Simulation summary

Q: What does r2SCAN give for the (101) facet of W<sub>4</sub>Ir<sub>5</sub>Zn [P4/mmm] (11.0 Å thick film)?
A: The D(E) averaged from about 0.2 eV below to about 0.2 eV above E<sub>F</sub> is 0.694 states/eV per atom.

Task: estimate the r2SCAN result for IrPdGe [P4/nmm].
Answer: D(E) averaged from about 0.2 eV below to about 0.2 eV above E<sub>F</sub> 0.624 states/eV per atom

Task: estimate the HSE06 result for Sr<sub>2</sub>Pt<sub>2</sub>Pd<sub>2</sub>P<sub>3</sub> [I-4m2].
Answer: D(E) averaged from about 0.2 eV below to about 0.2 eV above E<sub>F</sub> 0.243 states/eV per atom

Q: What does r2SCAN give for the (100) facet of FeCo<sub>8</sub> [I4/mmm] (3.7 Å thick film)?
A: The D(E) averaged from about 0.2 eV below to about 0.2 eV above E<sub>F</sub> is 0.986 states/eV per atom, the near-E<sub>F</sub> spin polarization is -70.39 % and the highest spin moment of any atom is 2.763 Bohr magnetons.

Task: estimate the HSE06 result for the (101) facet of Hf<sub>2</sub>TiGe<sub>2</sub> [P4/mbm] (9.8 Å thick film).
Answer: D(E) averaged from about 0.2 eV below to about 0.2 eV above E<sub>F</sub> 0.618 states/eV per atom

Task: estimate the PBEsol result for the (11-20) facet of Sc<sub>2</sub>N [P6<sub>3</sub>mc] (8.0 Å thick film).
Answer: D(E) averaged from about 0.2 eV below to about 0.2 eV above E<sub>F</sub> 0.867 states/eV per atom

Q: What does PBEsol give for a (101)-cut slab of W<sub>2</sub>Cr (t<sub>film</sub> ≈ 12 Å, surface ∥ parent {310}_cubic, outermost W → Mo)?
A: The D(E) averaged from about 0.2 eV below to about 0.2 eV above E<sub>F</sub> is 0.787 states/eV per atom.

Task: estimate the EV93 result for the (100) facet of Ag<sub>5</sub>Sn [Cmmm] (6.3 Å thick film).
Answer: D(E) averaged from about 0.2 eV below to about 0.2 eV above E<sub>F</sub> 0.401 states/eV per atom

Task: estimate the SOGGA result for the (100) facet of VRh<sub>2</sub>Ga [I4/mmm] (3.9 Å thick film).
Answer: D(E) averaged from about 0.2 eV below to about 0.2 eV above E<sub>F</sub> 1.016 states/eV per atom, near-E<sub>F</sub> spin polarization 10.27 % and highest spin moment of any atom 0.824 Bohr magnetons

Q: What does PBEsol give for the (11-20) facet of Mg<sub>4</sub>Ag<sub>3</sub>Sn [R-3m] (4.7 Å thick film)?
A: The D(E) averaged from about 0.2 eV below to about 0.2 eV above E<sub>F</sub> is 0.326 states/eV per atom.

Q: What does BLYP give for the (110) surface of MgSc2Ir [Fm-3m] (9.4 Å film)?
A: The D(E) averaged from about 0.2 eV below to about 0.2 eV above E<sub>F</sub> is 0.969 states/eV per atom.

Task: estimate the WC result for the (100) surface of Ni3Ge [I4/mmm] (9.0 Å film).
Answer: D(E) averaged from about 0.2 eV below to about 0.2 eV above E<sub>F</sub> 0.959 states/eV per atom